Relaxed structures from a DFT study of NH2 adsorbed on bare rutile GeO2(110)

They can include metastable forms and reference structures, such as a clean host or a free molecule. Learned potentials proposed many of the starting structures, and made any amorphous part.

A slab (Ge48H2NO96, net moment 1 μB), relaxed in r2SCAN+rVV10 with the first 72 atoms held:
147
Lattice="10.6193 0 0 3.3333 10.0826 0 0 0 29" pbc="T T F"
O 6.471 0.84 5
O 8.796 2.521 5
O 11.121 4.201 5
O 2.828 5.881 5
O 5.153 7.562 5
O 7.479 9.242 5
Ge 5.308 0 6.067
Ge 7.633 1.681 6.067
Ge 9.959 3.361 6.067
Ge 12.284 5.041 6.067
Ge 3.99 6.722 6.067
Ge 6.316 8.402 6.067
O 8.778 0.096 6.162
O 4.163 1.584 6.163
O 11.103 1.776 6.162
O 6.489 3.264 6.163
O 2.809 3.457 6.162
O 8.814 4.944 6.163
O 5.135 5.137 6.162
O 11.139 6.625 6.163
O 7.46 6.818 6.162
O 2.846 8.305 6.163
O 9.786 8.498 6.162
O 5.171 9.986 6.163
Ge 10.618 0 6.459
Ge 2.324 1.68 6.459
Ge 4.649 3.361 6.459
Ge 6.975 5.041 6.459
Ge 9.3 6.722 6.459
Ge 11.626 8.402 6.459
O 6.47 0.84 7.44
O 8.796 2.52 7.44
O 11.121 4.2 7.44
O 2.827 5.881 7.44
O 5.153 7.561 7.44
O 7.478 9.242 7.44
O 10.617 0 8.256
O 2.323 1.68 8.256
O 4.649 3.361 8.256
O 6.974 5.041 8.256
O 9.299 6.722 8.256
O 11.625 8.402 8.256
Ge 6.47 0.84 9.282
Ge 8.795 2.52 9.282
Ge 11.121 4.2 9.282
Ge 2.827 5.881 9.282
Ge 5.152 7.561 9.282
Ge 7.478 9.242 9.282
O 8.347 0.692 9.391
O 4.593 0.988 9.39
O 10.672 2.372 9.391
O 6.918 2.668 9.39
O 2.378 4.053 9.391
O 9.244 4.349 9.39
O 4.704 5.733 9.391
O 11.569 6.029 9.39
O 7.029 7.413 9.391
O 3.276 7.71 9.39
O 9.355 9.094 9.391
O 5.601 9.39 9.39
Ge 1.161 0.84 9.512
Ge 3.486 2.52 9.512
Ge 5.811 4.201 9.512
Ge 8.137 5.881 9.512
Ge 10.462 7.562 9.512
Ge 12.788 9.242 9.512
O 10.617 -0.001 10.677
O 2.323 1.68 10.677
O 4.649 3.36 10.677
O 6.974 5.041 10.677
O 9.3 6.721 10.677
O 11.625 8.402 10.677
O 6.472 0.841 11.245
O 8.795 2.52 11.25
O 11.12 4.199 11.245
O 2.838 5.889 11.248
O 7.467 9.234 11.248
O 5.153 7.561 11.268
Ge 7.633 1.68 12.412
Ge 9.959 3.36 12.412
Ge 1.668 5.043 12.393
Ge 4.002 6.729 12.447
Ge 6.304 8.393 12.447
Ge 8.638 10.08 12.394
O 8.74 0.149 12.534
O 4.2 1.533 12.528
O 11.065 1.829 12.533
O 6.527 3.211 12.532
O 2.772 3.507 12.529
O 8.852 4.891 12.532
O 5.101 5.184 12.545
O 11.176 6.573 12.528
O 7.426 6.864 12.545
O 2.88 8.258 12.545
O 9.749 8.549 12.529
O 5.205 9.938 12.545
Ge 10.617 0 12.643
Ge 2.324 1.681 12.639
Ge 4.649 3.358 12.639
Ge 6.975 5.04 12.642
Ge 9.302 6.72 12.638
Ge 11.623 8.402 12.639
O 2.81 5.869 13.65
O 6.473 0.842 13.666
O 8.796 2.52 13.671
O 11.118 4.198 13.665
O 5.153 7.562 13.726
O 7.494 9.254 13.65
O 10.607 0.014 14.489
O 2.321 1.695 14.482
O 4.653 3.341 14.482
O 6.987 5.023 14.488
O 9.316 6.711 14.481
O 11.611 8.409 14.482
Ge 2.812 5.868 15.432
Ge 7.495 9.252 15.433
Ge 6.479 0.845 15.458
Ge 8.796 2.519 15.463
Ge 11.114 4.194 15.458
Ge 5.153 7.561 15.611
O 4.634 5.743 15.699
O 7.042 7.484 15.699
O 3.268 7.637 15.706
O 5.673 9.375 15.707
O 8.317 0.745 15.776
Ge 1.176 0.832 15.838
O 4.643 0.942 15.759
O 10.631 2.417 15.776
O 6.962 2.622 15.776
O 2.331 4.096 15.757
Ge 5.797 4.206 15.835
O 9.274 4.293 15.776
Ge 8.137 5.896 15.835
O 11.597 5.968 15.759
O 9.329 9.153 15.757
Ge 12.791 9.225 15.838
Ge 3.487 2.519 15.857
Ge 10.463 7.561 15.857
O 2.323 1.678 16.928
O 4.65 3.362 16.927
O 6.93 5.103 16.92
O 9.298 6.72 16.927
O 11.628 8.401 16.928
O 3.375 10.022 16.921
N 5.171 7.537 17.603
H 5.695 6.816 18.105
H 4.667 8.232 18.158

A slab (Ge48H2NO96, net moment 1 μB), relaxed in r2SCAN+rVV10 with the first 72 atoms held:
147
Lattice="10.6193 0 0 3.3333 10.0826 0 0 0 29" pbc="T T F"
O 6.471 0.84 5
O 8.796 2.521 5
O 11.121 4.201 5
O 2.828 5.881 5
O 5.153 7.562 5
O 7.479 9.242 5
Ge 5.308 0 6.067
Ge 7.633 1.681 6.067
Ge 9.959 3.361 6.067
Ge 12.284 5.041 6.067
Ge 3.99 6.722 6.067
Ge 6.316 8.402 6.067
O 8.778 0.096 6.162
O 4.163 1.584 6.163
O 11.103 1.776 6.162
O 6.489 3.264 6.163
O 2.809 3.457 6.162
O 8.814 4.944 6.163
O 5.135 5.137 6.162
O 11.139 6.625 6.163
O 7.46 6.818 6.162
O 2.846 8.305 6.163
O 9.786 8.498 6.162
O 5.171 9.986 6.163
Ge 10.618 0 6.459
Ge 2.324 1.68 6.459
Ge 4.649 3.361 6.459
Ge 6.975 5.041 6.459
Ge 9.3 6.722 6.459
Ge 11.626 8.402 6.459
O 6.47 0.84 7.44
O 8.796 2.52 7.44
O 11.121 4.2 7.44
O 2.827 5.881 7.44
O 5.153 7.561 7.44
O 7.478 9.242 7.44
O 10.617 0 8.256
O 2.323 1.68 8.256
O 4.649 3.361 8.256
O 6.974 5.041 8.256
O 9.299 6.722 8.256
O 11.625 8.402 8.256
Ge 6.47 0.84 9.282
Ge 8.795 2.52 9.282
Ge 11.121 4.2 9.282
Ge 2.827 5.881 9.282
Ge 5.152 7.561 9.282
Ge 7.478 9.242 9.282
O 8.347 0.692 9.391
O 4.593 0.988 9.39
O 10.672 2.372 9.391
O 6.918 2.668 9.39
O 2.378 4.053 9.391
O 9.244 4.349 9.39
O 4.704 5.733 9.391
O 11.569 6.029 9.39
O 7.029 7.413 9.391
O 3.276 7.71 9.39
O 9.355 9.094 9.391
O 5.601 9.39 9.39
Ge 1.161 0.84 9.512
Ge 3.486 2.52 9.512
Ge 5.811 4.201 9.512
Ge 8.137 5.881 9.512
Ge 10.462 7.562 9.512
Ge 12.788 9.242 9.512
O 10.617 -0.001 10.677
O 2.323 1.68 10.677
O 4.649 3.36 10.677
O 6.974 5.041 10.677
O 9.3 6.721 10.677
O 11.625 8.402 10.677
O 6.481 0.848 11.248
O 11.11 4.193 11.248
O 2.828 5.883 11.245
O 5.152 7.562 11.25
O 7.476 9.241 11.245
O 8.795 2.521 11.267
Ge 5.31 0.002 12.394
Ge 7.644 1.689 12.446
Ge 9.946 3.352 12.446
Ge 12.28 5.039 12.393
Ge 3.99 6.721 12.412
Ge 6.315 8.402 12.412
O 8.743 0.143 12.545
O 4.199 1.532 12.529
O 11.068 1.823 12.545
O 6.522 3.217 12.545
O 2.773 3.508 12.528
O 8.847 4.897 12.545
O 5.096 5.191 12.533
O 11.176 6.574 12.529
O 7.421 6.87 12.533
O 2.883 8.253 12.533
O 9.748 8.549 12.528
O 5.208 9.933 12.533
Ge 10.617 -0.001 12.643
Ge 2.325 1.68 12.639
Ge 4.647 3.361 12.639
Ge 6.973 5.042 12.643
Ge 9.3 6.723 12.639
Ge 11.625 8.4 12.639
O 6.453 0.828 13.65
O 11.138 4.213 13.65
O 8.796 2.52 13.725
O 2.83 5.883 13.666
O 5.152 7.562 13.672
O 7.474 9.24 13.666
O 2.339 1.671 14.482
O 4.633 3.369 14.482
O 6.962 5.057 14.488
O 9.296 6.739 14.482
O 11.628 8.384 14.482
O 3.343 10.066 14.488
Ge 6.454 0.828 15.433
Ge 11.137 4.213 15.432
Ge 2.836 5.887 15.458
Ge 5.152 7.562 15.464
Ge 7.47 9.236 15.458
Ge 8.796 2.52 15.609
O 8.275 0.704 15.702
O 10.683 2.444 15.702
O 6.908 2.597 15.701
O 9.316 4.336 15.701
Ge 1.159 0.856 15.837
O 4.62 0.927 15.758
O 2.352 4.113 15.758
Ge 5.813 4.184 15.836
O 4.674 5.788 15.776
Ge 8.152 5.875 15.836
O 11.618 5.985 15.758
O 6.987 7.459 15.776
O 3.318 7.664 15.776
O 9.306 9.138 15.758
Ge 12.773 9.249 15.837
O 5.631 9.335 15.776
Ge 3.486 2.52 15.857
Ge 10.462 7.561 15.857
O 10.572 0.062 16.921
O 2.321 1.68 16.928
O 4.651 3.36 16.927
O 7.02 4.978 16.92
O 9.299 6.719 16.927
O 11.626 8.404 16.928
N 8.793 2.525 17.599
H 9.304 1.817 18.132
H 8.279 3.238 18.121
